First-principles data

With HSE06, we obtain for orthorhombic BaAgCuS2 in No. 67 a formation enthalpy of -1.06 eV atom⁻¹.

With HSE06, we obtain for Cd_Mg in half-Heusler MgNiSb in No. 216 (with 6.25% cadmium) a D(E) averaged from about 0.4 eV below to about 0.4 eV above EF of 0.378 states/eV per atom.

With HSE03, we obtain for Ir4Rh in C2/m a D(E) averaged from about 0.4 eV below to about 0.4 eV above EF of 0.821 states/eV per atom.

With r2SCAN, we obtain for MgZn4Se4Te in Cm a unit-cell parameter a of 13.65 Å, a unit cell dimension b of 4.113 Å and a cell parameter along the c axis of 10.07 Å.